Within PBEsol, hexagonal Mn₃Fe₃Sn₂ [P6̄m2] (under biaxial strain of +1% in the (0001) plane, other dimensions fixed) is found to have a DOS within ~0.2 eV of EF of 0.793 states/eV per atom, a spin polarisation of the electronic states near the Fermi level of 24.26 %, a maximum site-projected spin moment of 1.907 μ_B, an energy relative to the unstrained structure of 2.802 meV atom⁻¹ and an average of the two in-plane principal stresses (tension taken as positive) of 3.418 GPa.
Within PBE, rhombohedral SnP₃ [R3̄m] (4 GPa) is found to have a DOS within ~0.2 eV of EF of 0.232 states/eV per atom.